Computed values

I1 Lu2 Ni2 (space group P6₃/mmc, #194) / r2SCAN+rVV10 / plasma frequency maximized over polarization directions 2.68 eV / range of the plasma energy ħω_p over all directions (highest minus lowest) 1.66 eV